Calculated properties

- disilicon dinitride oxide (Si₂N₂O), PKA on the Si sublattice, sinoite, lattice a > b > c, PKA coordinated by 3 N + 1 O, 200 atoms, T = 0 K, launched ≈3° off [001], 12° off the direction to a bonded neighbour, its line missing the Si atom 4.8 Å ahead by 0.2 Å, E_PKA = 22.6 eV, one trajectory: DFT (r2SCAN) (remark: not checked against measurements) stored energy of the relaxed damage 8.76 eV
- hexagonal gallium(III) nitride (GaN) in P6₃mc, PKA on the N sublattice, wurtzite, PKA bonded to 4 Ga, 192-atom supercell at 0 K, launched away from a bonded neighbor about 3° off that bond axis, 68° from the direction to a bonded neighbor, 107° from the c axis, impact parameter 1.4 Å with the N atom 4.3 Å ahead, single trajectory at a PKA energy of 17.2 eV: HSE06 on r2SCAN geometries (remark: not checked against measurements) stored energy of the relaxed damage 8.01 eV
- molybdenum disulphide (MoS₂), PKA on the S sublattice, 2H polytype (3 Mo neighbours), 150-atom box at 0 K on the r2SCAN+rVV10 lattice, knock-on aimed ~3° off one bond and away from its partner, 98° from head-on at a bonded neighbour, 133° from the c axis, clearing the S atom 4.8 Å ahead by 0.2 Å, single 9.09 eV knock-on run: PBEsol on r2SCAN geometries (remark: not checked against measurements) stored energy of the relaxed damage 5.54 eV